a dielectric-dependent hybrid + spin-orbit coupling predicts that the β-AlIn₀.₅Ga₀.₅O₃/β-Al₀.₅In₀.₅GaO₃ heterojunction, strained to β-Ga₂O₃ (001) has a conduction band offset of β-Al₀.₅In₀.₅GaO₃ with respect to β-AlIn₀.₅Ga₀.₅O₃ of -0.172 eV, a calculated E_g(β-AlIn₀.₅Ga₀.₅O₃) of 5.14 eV and a calculated E_g(β-Al₀.₅In₀.₅GaO₃) of 4.81 eV. HSE06 + spin-orbit coupling gives the In₀.₄₃₇₅Al₀.₅₆₂₅As₀.₈₇₅Sb₀.₁₂₅/InAlAs (In fraction 0.4375) heterojunction, strained to InP (001) a conduction band offset of In₀.₄₃₇₅Al₀.₅₆₂₅As with respect to In₀.₄₃₇₅Al₀.₅₆₂₅As₀.₈₇₅Sb₀.₁₂₅ of 0.0120 eV, a valence band offset of In₀.₄₃₇₅Al₀.₅₆₂₅As₀.₈₇₅Sb₀.₁₂₅ with respect to In₀.₄₃₇₅Al₀.₅₆₂₅As of 0.188 eV, a calculated E_g(In₀.₄₃₇₅Al₀.₅₆₂₅As₀.₈₇₅Sb₀.₁₂₅) of 1.33 eV and a calculated E_g(In₀.₄₃₇₅Al₀.₅₆₂₅As) of 1.53 eV. HSE06 + spin-orbit coupling predicts that the CdSSe (Se fraction 0.5625)/Cd₀.₀₆₂₅Mg₀.₉₃₇₅Se₀.₉₃₇₅Te₀.₀₆₂₅ heterojunction, strained to Hg₀.₆₈₇₅Zn₀.₃₁₂₅Se (001) has a conduction band offset of Cd₀.₀₆₂₅Mg₀.₉₃₇₅Se₀.₉₃₇₅Te₀.₀₆₂₅ with respect to CdS₀.₄₃₇₅Se₀.₅₆₂₅ of 1.09 eV, a valence band offset of CdS₀.₄₃₇₅Se₀.₅₆₂₅ with respect to Cd₀.₀₆₂₅Mg₀.₉₃₇₅Se₀.₉₃₇₅Te₀.₀₆₂₅ of 0.337 eV, a calculated E_g(CdS₀.₄₃₇₅Se₀.₅₆₂₅) of 1.64 eV and a calculated E_g(Cd₀.₀₆₂₅Mg₀.₉₃₇₅Se₀.₉₃₇₅Te₀.₀₆₂₅) of 3.07 eV. HSE06 + spin-orbit coupling gives the In₀.₄₃₇₅Al₀.₃₇₅Ga₀.₁₈₇₅As/Al₀.₆₈₇₅Ga₀.₃₁₂₅As₀.₆₈₇₅Sb₀.₃₁₂₅ heterojunction, strained to InP (001) a conduction band offset of Al₀.₆₈₇₅Ga₀.₃₁₂₅As₀.₆₈₇₅Sb₀.₃₁₂₅ with respect to In₀.₄₃₇₅Al₀.₃₇₅Ga₀.₁₈₇₅As of 0.493 eV, a valence band offset of In₀.₄₃₇₅Al₀.₃₇₅Ga₀.₁₈₇₅As with respect to Al₀.₆₈₇₅Ga₀.₃₁₂₅As₀.₆₈₇₅Sb₀.₃₁₂₅ of -0.189 eV, a calculated E_g(In₀.₄₃₇₅Al₀.₃₇₅Ga₀.₁₈₇₅As) of 1.20 eV and a calculated E_g(Al₀.₆₈₇₅Ga₀.₃₁₂₅As₀.₆₈₇₅Sb₀.₃₁₂₅) of 1.50 eV. HSE06 + spin-orbit coupling predicts that Hg0.25Cd0.6875Mg0.0625Te/InSb on MgTe(110) (remark: this method failed a lab check: barrier for electrons) has a conduction band offset of InSb with respect to Hg₀.₂₅Cd₀.₆₈₇₅Mg₀.₀₆₂₅Te of -0.196 eV. HSE06 + spin-orbit coupling predicts that the GaAsSb (Sb fraction 0.125)/gallium arsenide heterojunction, strained to GaAs₀.₈₇₅Sb₀.₁₂₅ (110) has a conduction band offset of GaAs with respect to GaAs₀.₈₇₅Sb₀.₁₂₅ of -0.00163 eV, a valence band offset of GaAs₀.₈₇₅Sb₀.₁₂₅ with respect to GaAs of 0.135 eV, a calculated E_g(GaAs₀.₈₇₅Sb₀.₁₂₅) of 0.992 eV and a calculated E_g(GaAs) of 1.13 eV. HSE06 + spin-orbit coupling gives the ZnMgS (Zn fraction 0.6875)/Zn₀.₈₁₂₅Cd₀.₁₈₇₅S₀.₇₅Se₀.₂₅ heterojunction, strained to Zn₀.₆₈₇₅Mg₀.₃₁₂₅S (001) a conduction band offset of Zn₀.₈₁₂₅Cd₀.₁₈₇₅S₀.₇₅Se₀.₂₅ with respect to Zn₀.₆₈₇₅Mg₀.₃₁₂₅S of -0.364 eV, a valence band offset of Zn₀.₆₈₇₅Mg₀.₃₁₂₅S with respect to Zn₀.₈₁₂₅Cd₀.₁₈₇₅S₀.₇₅Se₀.₂₅ of -0.583 eV, a calculated E_g(Zn₀.₆₈₇₅Mg₀.₃₁₂₅S) of 3.62 eV and a calculated E_g(Zn₀.₈₁₂₅Cd₀.₁₈₇₅S₀.₇₅Se₀.₂₅) of 2.67 eV. HSE06 + spin-orbit coupling gives the InGaSb (In fraction 0.4375)/InAlSb (In fraction 0.1875) heterojunction, strained to In₀.₂₅Al₀.₇₅Sb (001) a conduction band offset of In₀.₁₈₇₅Al₀.₈₁₂₅Sb with respect to In₀.₄₃₇₅Ga₀.₅₆₂₅Sb of 0.791 eV, a valence band offset of In₀.₄₃₇₅Ga₀.₅₆₂₅Sb with respect to In₀.₁₈₇₅Al₀.₈₁₂₅Sb of 0.396 eV, a calculated E_g(In₀.₄₃₇₅Ga₀.₅₆₂₅Sb) of 0.256 eV and a calculated E_g(In₀.₁₈₇₅Al₀.₈₁₂₅Sb) of 1.44 eV.